DFT results

rVV10 run on CoI3 [#12], neutral H interstitial (H_i), supercell size: 32 atoms, chemical potential limit: I-rich finished: formation energy = 0.88 eV